DFT results

Crystal, Space group, Method, Result
SrS(100) (Fm-3m)/GaBO3(10-11) (R-3c) stack, -, r²SCAN+rVV10 with HSE06 band edges, valence offset (film less substrate) 2.29 eV; conduction offset (film less substrate) -0.597 eV
cubic Th8O, Fm-3m, r2SCAN meta-GGA, formation energy -0.60 eV per atom